With r2SCAN ΔSCF on r2SCAN+rVV10 geometries, we obtain for an N atom (in ClH7HfN3Si; bonded to 2 H, Si and Hf) of the adsorbed product of the step Hf-N-H* + SiH2Cl2 → Hf-N-SiH2Cl* + HCl (earlier: HfCl4 binds at N-H and loses Cl as HCl, then NH3 replaces the grafted group's Cl with NH2, releasing HCl (three times)) on β-Si₃N₄ (0001) facet functionalized with NH₂ at 6.0/nm² and NH at 6.0/nm² (0.67 nm⁻² coverage) (remark: not checked against measurements; the product may have lower forms) a core-level N 1s binding-energy shift (relative to N bonded to 3 H in gaseous NH3) of -3.53 eV, an initial-state part of the N 1s shift (relative to N bonded to 3 H in gaseous NH3) of -1.08 eV and a final-state (screening) part of the N 1s shift (relative to N bonded to 3 H in gaseous NH3) of -2.45 eV.
With HSE06 ΔSCF on r2SCAN geometries, we obtain for the N interstitial (Nᵢ) in baddeleyite (zirconia) (charge -1, on the O site with 3 Zr at 2.05 to 2.16 Å, atom: N with 1 O at 1.49 Å and 3 Zr at 2.11 to 2.17 Å, part of the defect) (remark: such values missed their lab check) a core-level N 1s binding-energy shift (relative to N on O's site at charge -1) of 2.07 eV.